{"compound": "silicon-I", "system": "hydrogen-tin pair (Hᵢ–Sn_{Si}), net spin 0 μB at charge +1 and 1 μB at charge 0, in a metastable form at charge +1", "method": "hybrid DFT (HSE06)", "remark": "one charge is never the lowest (negative U); other motions may carry the capture; such barriers missed their lab check, and real ones can be far lower", "Marcus barrier for electron capture in charge state +1 [eV]": 1.72}
{"compound": "monoclinic hafnium oxide", "system": "ruthenium at an interstitial site (Ruᵢ), net spin 0 μB at charge 0 and 1 μB at charge -1, in a metastable form at charge 0", "method": "hybrid DFT (HSE06)", "remark": "a lower electronic state was found; one charge is never the lowest (negative U); the host also self-traps holes; such barriers missed their lab check, and real ones can be far lower", "Marcus activation energy for hole capture by the defect in charge state -1 [eV]": 1.34}